{"formula": "reactant complex of the gas-phase reaction Hf(CH3O)3Cp + SiH3OH → Hf(OSiH3)(CH3O)3 + CpH", "case": "singlet; second reactant: a molecular model of a lone silanol, in its smallest model; surface modeled: silica", "xc": "ωB97X-D3(BJ)", "r(Hf–C) of the scissile bond [angstrom]": 2.50, "Mayer bond order for the hafnium–carbon bond that undergoes cleavage in the reaction": 1.67, "r(H–O) of the scissile bond [angstrom]": 0.96, "Mayer bond order for the hydrogen–oxygen bond that undergoes cleavage in the reaction": 0.93, "separation of the hafnium and oxygen atoms between which the reaction forms a bond [angstrom]": 2.23, "bond order (Mayer) of the Hf–O bond formed on going from reactants to products": 0.39}
{"formula": "product complex of the gas-phase reaction Hf(MeCp)2(CH3)2 + Si(OH)2(OSiH3)2 → Hf(OSi(OH)(OSiH3)2)(MeCp)(CH3)2 + MeCpH", "case": "singlet; second reactant: a molecular model of a geminal silanol; surface modeled: silica; MeCpH: 1-methylcyclopentadiene", "xc": "ωB97X-D3(BJ)", "r(Hf–C) of the scissile bond [angstrom]": 4.12, "Mayer bond order for the hafnium–carbon bond that undergoes cleavage in the reaction": 0.03, "r(H–O) of the scissile bond [angstrom]": 2.75, "Mayer bond order for the hydrogen–oxygen bond that undergoes cleavage in the reaction": 0.00, "separation of the hafnium and oxygen atoms between which the reaction forms a bond [angstrom]": 1.96, "bond order (Mayer) of the Hf–O bond formed on going from reactants to products": 0.92}
{"formula": "the reactant complex of the gas-phase reaction Hf(CH3O)3Cp + SiH3NHSiH3 → Hf(N(SiH3)2)(CH3O)3 + CpH", "case": "singlet; second reactant: a molecular model of an imide bridge; surface modeled: silicon nitride", "xc": "ωB97X-D3(BJ)", "r(Hf–C) of the scissile bond [angstrom]": 2.49, "Mayer bond order for the hafnium–carbon bond that undergoes cleavage in the reaction": 1.68, "r(H–N) of the scissile bond [angstrom]": 1.02, "Mayer bond order for the hydrogen–nitrogen bond that undergoes cleavage in the reaction": 0.89, "separation of the hafnium and nitrogen atoms between which the reaction forms a bond [angstrom]": 2.34, "bond order (Mayer) of the Hf–N bond formed on going from reactants to products": 0.39}
{"formula": "intermediate of the gas-phase reaction Hf(N(CH3)2)3Cp + HOSiH2OSiH2OH → Hf(OSiH2OSiH2OH)(N(CH3)2)3 + CpH", "case": "singlet, whose only reacting bonds are the old H-O and the new Hf-O and the new H-C, off the path; path: proton relay through the neighboring OH; second reactant: a molecular model of a pair of neighbouring silanols; surface modeled: silica", "xc": "ωB97X-D3(BJ)", "r(Hf–C) of the scissile bond [angstrom]": 4.17, "Mayer bond order for the hafnium–carbon bond that undergoes cleavage in the reaction": 0.00, "H-O distance (shorter bond that the reaction breaks) [Å]": 0.98, "H-O Mayer bond order (shorter bond that the reaction breaks)": 0.84, "H-O distance (longer bond that the reaction breaks) [Å]": 2.37, "H-O Mayer bond order (longer bond that the reaction breaks)": 0.00}
{"formula": "gas-phase reaction HfCpCl3 + cyclo[OSiH2OSiH2OSiH2OSiH2] → Hf(OSiH2OSiH2OSiH2OSiH2(cyclo[CHCHCHCHCH]))Cl3", "case": "second reactant: a molecular model of a siloxane ring of four Si; surface modeled: silica", "xc": "ωB97X-D3(BJ)", "length of the reacting Hf–C bond in the first reactant [angstrom]": 2.47, "Mayer bond order of the reacting Hf-C bond in the first reactant": 1.82, "q_Hirshfeld(Hf) in the first reactant [e]": 0.56, "second reactant's reacting Si–O bond length [angstrom]": 1.63, "Si–O Mayer bond order in the second reactant (reacting bond)": 1.12, "Hirshfeld stockholder charge on the Si atom where the second reactant reacts [e]": 0.5}
{"formula": "reactant complex of the gas-phase reaction HfCpCl3 + SiCl(OSiH3)3 → HfCl4 + Si(OSiH3)3(cyclo[CHCHCHCHCH])", "case": "singlet; second reactant: a molecular model of a chloride; surface modeled: silica", "xc": "ωB97X-D3(BJ)", "r(Hf–C) of the scissile bond [angstrom]": 2.47, "Mayer bond order for the hafnium–carbon bond that undergoes cleavage in the reaction": 1.87, "r(Si–Cl) of the scissile bond [angstrom]": 2.05, "Mayer bond order for the silicon–chlorine bond that undergoes cleavage in the reaction": 1.11, "separation of the hafnium and chlorine atoms between which the reaction forms a bond [angstrom]": 4.01, "bond order (Mayer) of the Hf–Cl bond formed on going from reactants to products": 0.04}
{"formula": "reactant complex of the gas-phase reaction HfCpCl3 + HOSiH2OSiH2OH → Hf(OSiH2OSiH2OH)Cl3 + CpH", "case": "singlet; second reactant: a molecular model of a pair of neighbouring silanols; surface modeled: silica", "xc": "ωB97X-D3(BJ)", "r(Hf–C) of the scissile bond [angstrom]": 2.48, "Mayer bond order for the hafnium–carbon bond that undergoes cleavage in the reaction": 1.92, "r(H–O) of the scissile bond [angstrom]": 0.97, "Mayer bond order for the hydrogen–oxygen bond that undergoes cleavage in the reaction": 0.87, "separation of the hafnium and oxygen atoms between which the reaction forms a bond [angstrom]": 2.38, "bond order (Mayer) of the Hf–O bond formed on going from reactants to products": 0.35}
{"formula": "reactant complex of the gas-phase reaction HfCp2Cl2 + HOSiH2OSiH2OH → Hf(OSiH2OSiH2OH)CpCl2 + CpH", "case": "singlet; second reactant: a molecular model of a pair of neighbouring silanols; surface modeled: silica", "xc": "ωB97X-D3(BJ)", "r(Hf–C) of the scissile bond [angstrom]": 2.46, "Mayer bond order for the hafnium–carbon bond that undergoes cleavage in the reaction": 1.96, "r(H–O) of the scissile bond [angstrom]": 0.97, "Mayer bond order for the hydrogen–oxygen bond that undergoes cleavage in the reaction": 0.89, "separation of the hafnium and oxygen atoms between which the reaction forms a bond [angstrom]": 4.17, "bond order (Mayer) of the Hf–O bond formed on going from reactants to products": 0.03}
{"formula": "gaseous Hf(vinyl)Cl3⁺", "case": "doublet, cation of: trichloro(vinyl)hafnium", "xc": "ωB97X-D3(BJ)", "Hf–C interatomic distance (central atom to ligand) [angstrom]": 2.364, "Hf–Cl interatomic distance (central atom to ligand) [angstrom]": 2.281, "minimum C-Hf-Cl angle [deg]": 103, "maximum bond angle θ(C-Hf-Cl) [deg]": 104, "smallest angle subtended at hafnium by two bonded chlorine atoms [deg]": 114, "maximum Cl-Hf-Cl angle [deg]": 115}
{"formula": "transition state of the gas-phase reaction HfCpCl3 + cyclo[CH2SiH2CH2SiH2] → Hf(CH2SiH2CH2SiH2(cyclo[CHCHCHCHCH]))Cl3", "case": "singlet path; second reactant: a molecular model of a carbosilane ring of two Si; surface modeled: a low-k organosilicate", "xc": "ωB97X-D3(BJ)", "remark": "another of the model's groups binds in the highest saddle, which may lie too low", "breaking Hf–C bond length [angstrom]": 2.44, "Hf–C Mayer BO (bond being broken)": 0.80, "breaking Si–C bond length [angstrom]": 2.08, "Si–C Mayer BO (bond being broken)": 0.67, "r_Hf–C (forming bond) [angstrom]": 2.44, "Hf–C Mayer bond order (forming bond)": 0.46}
{"formula": "transition state of the gas-phase reaction Hf(CH3O)3Cp + HOSiH2OSiH2OH → Hf(OSiH2OSiH2OH)(CH3O)3 + CpH", "case": "singlet path, step 2 of 2; path: direct proton transfer from the second OH; second reactant: a molecular model of a pair of neighbouring silanols; surface modeled: silica", "xc": "ωB97X-D3(BJ)", "r(Hf–C) of the scissile bond [angstrom]": 2.96, "Mayer bond order for the hafnium–carbon bond that undergoes cleavage in the reaction": 0.27, "H-O distance (shorter bond that the reaction breaks) [Å]": 1.22, "H-O Mayer bond order (shorter bond that the reaction breaks)": 0.44, "H-O distance (longer bond that the reaction breaks) [Å]": 2.67, "H-O Mayer bond order (longer bond that the reaction breaks)": 0.00}
{"formula": "reactant complex of the gas-phase reaction Hf(CH3O)(MeCp)2(CH3) + SiH3NHSiH3 → Hf(N(SiH3)2)(CH3O)(MeCp)2 + CH4", "case": "singlet; second reactant: a molecular model of an imide bridge; surface modeled: silicon nitride", "xc": "ωB97X-D3(BJ)", "r(Hf–C) of the scissile bond [angstrom]": 2.27, "Mayer bond order for the hafnium–carbon bond that undergoes cleavage in the reaction": 1.10, "r(H–N) of the scissile bond [angstrom]": 1.02, "Mayer bond order for the hydrogen–nitrogen bond that undergoes cleavage in the reaction": 0.81, "separation of the hafnium and nitrogen atoms between which the reaction forms a bond [angstrom]": 4.11, "bond order (Mayer) of the Hf–N bond formed on going from reactants to products": 0.05}
{"formula": "gas-phase reaction HfCp2Cl2 + Si(O)(OSiH3)2 → Hf(OSi(OSiH3)2(cyclo[CHCHCHCHCH]))CpCl2", "case": "second reactant: a molecular model of a silanone, which is an Si=O; surface modeled: silica", "xc": "ωB97X-D3(BJ)", "Hf···C separation in the product after cleavage of this bond [angstrom]": 4.00, "MBO(Hf···C) for the cleaved bond in the product": 0.03, "newly formed Hf–O bond distance in the product [angstrom]": 1.93, "Mayer bond order of the new Hf-O bond in the product": 0.99, "newly formed Si–C bond distance in the product [angstrom]": 1.87, "Mayer bond order of the new Si-C bond in the product": 0.98}
{"formula": "gaseous HfMeF3⁺", "case": "doublet, cation of: trifluoro(methyl)hafnium", "xc": "ωB97X-D3(BJ)", "internuclear separation R(Hf–C) [angstrom]": 2.505, "Hf–F interatomic distance (central atom to ligand) [angstrom]": 1.864, "minimum C-Hf-F angle [deg]": 105, "maximum bond angle θ(C-Hf-F) [deg]": 106, "smallest angle subtended at hafnium by two bonded fluorine atoms [deg]": 113, "maximum F-Hf-F angle [deg]": 114}
{"formula": "transition state of the gas-phase reaction HfCpCl3 + Si(OH)(NH2)3 → Hf(OSi(NH2)3)Cl3 + CpH", "case": "singlet path; second reactant: a molecular model of a silanol on nitride; surface modeled: silicon nitride", "xc": "ωB97X-D3(BJ)", "remark": "another of the model's groups binds in the highest saddle, which may lie too low", "breaking Hf–C bond length [angstrom]": 2.55, "Hf–C Mayer BO (bond being broken)": 0.69, "breaking H–O bond length [angstrom]": 1.26, "H–O Mayer BO (bond being broken)": 0.36, "r_Hf–O (forming bond) [angstrom]": 2.11, "Hf–O Mayer bond order (forming bond)": 0.66}
{"formula": "reactant complex of the gas-phase reaction Hf(CH3O)(MeCp)2(CH3) + HOSiH2OSiH2OH → Hf(OSiH2OSiH2OH)(CH3O)(MeCp)2 + CH4", "case": "singlet; second reactant: a molecular model of a pair of neighbouring silanols; surface modeled: silica", "xc": "ωB97X-D3(BJ)", "r(Hf–C) of the scissile bond [angstrom]": 2.25, "Mayer bond order for the hafnium–carbon bond that undergoes cleavage in the reaction": 1.14, "r(H–O) of the scissile bond [angstrom]": 0.97, "Mayer bond order for the hydrogen–oxygen bond that undergoes cleavage in the reaction": 0.85, "separation of the hafnium and oxygen atoms between which the reaction forms a bond [angstrom]": 3.93, "bond order (Mayer) of the Hf–O bond formed on going from reactants to products": 0.04}
{"formula": "gaseous HfEtCl3⁺", "case": "doublet, cation of: trichloro(ethyl)hafnium", "xc": "ωB97X-D3(BJ)", "Hf–C interatomic distance (central atom to ligand) [angstrom]": 2.434, "Hf–Cl interatomic distance (central atom to ligand) [angstrom]": 2.275, "minimum C-Hf-Cl angle [deg]": 99, "maximum bond angle θ(C-Hf-Cl) [deg]": 112, "smallest angle subtended at hafnium by two bonded chlorine atoms [deg]": 112, "maximum Cl-Hf-Cl angle [deg]": 114}